{"formula": "SiO2", "sg": "Pna21", "xc": "DFT-r2SCAN", "theoretical band gap [eV]": 6.4, "experimental value": "SiO2 (phase not stated): band gap = 9.2 eV"}
{"formula": "Be3ZnO4", "sg": "I-42m", "xc": "DFT-HSE06", "theoretical smallest direct gap [eV]": 6.238}
{"formula": "chalcopyrite-type ZnSiP2", "case": "ε_[110] = -3%, uniaxial", "xc": "DFT-PBEsol", "remark": "doubtful", "mean electronic relative permittivity": 10.91, "long-wavelength refractive index (mean over directions)": 3.302, "experimental value": "unstrained ZnSiP2 (I-42d): electronic permittivity = 9.26 (in the basal plane, 300 K, infrared reflectivity), refractive index = 3.06 (at 900 nm, in the basal plane, 300 K)"}
{"formula": "tetragonal MgAg2SnSe4", "sg": "#121", "case": "+1% (100) biaxial strain, out-of-plane dimension fixed", "xc": "AM05", "energy relative to the unstrained cell [meV/atom]": 1.630, "mean in-plane stress, positive in tension [GPa]": 0.981}
{"formula": "orthorhombic In2Al3As3P2", "sg": "#44", "xc": "DFT-r2SCAN", "lowest optical phonon at the zone centre (negative if imaginary) [cm⁻¹]": 56.40, "mean lattice thermal conductivity at 300 K [W/(m K)]": 21.70, "mean lattice thermal conductivity at 300 K with a single isotope of each element [W/(m K)]": 21.73}
{"formula": "monoclinic V3S2Se3Te", "sg": "#8", "xc": "HISS", "theoretical band gap [eV]": 0.0}
{"formula": "trigonal Pb2CdI6", "sg": "#162", "xc": "r2SCAN+D3(BJ)", "remark": "doubtful", "electron effective mass [electron masses]": 0.62}
{"formula": "hexagonal SiGe", "sg": "#186", "case": "biaxially strained by +1% in the (10-10) plane", "xc": "PBE0-1/3", "lowest optical phonon at the zone centre (negative if imaginary) [cm⁻¹]": 70.84}
{"formula": "hexagonal BaNiAs", "sg": "#187", "xc": "PET-OMat-S (machine-learned potential)", "formation energy [eV per atom]": -0.7}
{"formula": "tetragonal NaK2OCl", "sg": "#127", "xc": "DFT-HSE06", "theoretical band gap [eV]": 2.7}
{"formula": "rhombohedral Sc4PdNi2Cu", "sg": "#166", "case": "+1.5% shear, axes [0001] and [1-100]", "xc": "PET-OMAD-S (machine-learned potential)", "energy relative to the unstrained cell [meV/atom]": 0.442, "shear stress [GPa]": 0.587}
{"formula": "tetragonal HfRh6Ga", "sg": "#123", "xc": "PET-OMat-S (machine-learned potential)", "formation energy [eV per atom]": -0.5}
{"formula": "orthorhombic ScNbO4", "sg": "#36", "case": "biaxially strained by +2.4% in the (001) plane", "xc": "DFT-PBEsol", "energy relative to the unstrained cell [meV/atom]": 12.41, "mean in-plane stress, positive in tension [GPa]": 6.405}
{"formula": "tetragonal TiTa2W", "sg": "#123", "xc": "DFT-PBEsol", "lowest optical phonon at the zone centre (negative if imaginary) [cm⁻¹]": 91.77}
{"formula": "cubic PtZnSi", "sg": "#216", "xc": "DFT (LDA)", "density of states within about 0.2 eV of the Fermi level [states/eV per atom]": 0.376, "mean Fermi velocity [10⁵ m/s]": 10.33}
{"formula": "rhombohedral Sc4Y3N7", "sg": "#160", "xc": "GW (G₀W₀@r2SCAN)", "theoretical band gap [eV]": 0.5}
{"formula": "B5N3PAs", "sg": "Imm2", "case": "+3% biaxial strain in the (100) plane", "xc": "DFT-HSE06", "theoretical smallest direct gap [eV]": 1.175}
{"formula": "monoclinic La2Ag2O5", "sg": "#12", "case": "biaxially strained by -4.5% in the (100) plane", "xc": "DFT (LDA)", "theoretical band gap [eV]": 0.0}
{"formula": "cubic Cu2S", "sg": "#224", "xc": "DFT-HSE06", "theoretical band gap [eV]": 2.8, "experimental value": "Cu2S (chalcocite, P21/c): band gap = 1.2 eV (direct)"}
{"formula": "ZrCoAs", "sg": "F-43m", "case": "-1.2% biaxial strain in the (001) plane", "xc": "DFT-HSE06", "theoretical band gap [eV]": 1.9}
{"formula": "Zr2PdSb3", "sg": "P-4m2", "xc": "PBEsol+DMFT", "largest lasting moment of a d shell in the paramagnet [μB]": 0.018, "largest instantaneous moment of a d shell [μB]": 0.752, "mass enhancement of the quasiparticles": 1.007}
{"formula": "monoclinic VRh", "sg": "#10", "xc": "vdW-DF3-opt2", "density of states within about 0.2 eV of the Fermi level [states/eV per atom]": 0.746}
{"formula": "rhombohedral In4PBiSb2", "sg": "#160", "xc": "DFT-HSE06", "volume [Å³ per atom]": 33}
{"formula": "orthorhombic K2PdSe2", "sg": "#71", "xc": "DFT-r2SCAN", "static dielectric constant": 9}
{"formula": "zinc-blende AlP", "case": "+4.5% shear, axes [110] and [001]", "xc": "GFN1-xTB (tight binding)", "energy relative to the unstrained cell [meV/atom]": 6.632, "shear stress [GPa]": 2.217}
{"formula": "orthorhombic Ca2AsF", "sg": "#59", "xc": "r2SCAN+D4", "static dielectric constant": 13}
{"formula": "orthorhombic AgAl5", "sg": "#47", "xc": "DFT-PBEsol", "density of states within about 0.2 eV of the Fermi level [states/eV per atom]": 0.358}
{"formula": "rhombohedral Be6ZnS2Se5", "sg": "#160", "xc": "DFT-HSE06", "theoretical smallest direct gap [eV]": 3.764, "hole mass (harmonic mean over directions) [m_e]": 0.468}
{"formula": "orthorhombic TiTaNb2", "sg": "#47", "xc": "DFT-PBEsol", "lowest optical phonon at the zone centre (negative if imaginary) [cm⁻¹]": 85.15, "electron-phonon coupling constant λ": 1.634, "electrons' mean free path at 300 K [nm]": 1.590}
{"formula": "orthorhombic MgHg3O4", "sg": "#47", "xc": "DFT-PBEsol", "remark": "without LO-TO splitting", "highest zone-center phonon [cm⁻¹]": 453}
{"formula": "rhombohedral Cu3NbSe3Te", "sg": "#160", "xc": "DFT-r2SCAN", "volume [Å³ per atom]": 24}
{"formula": "tetragonal RbMgAs", "sg": "#129", "xc": "DFT-PBEsol", "electron effective mass [electron masses]": 0.13}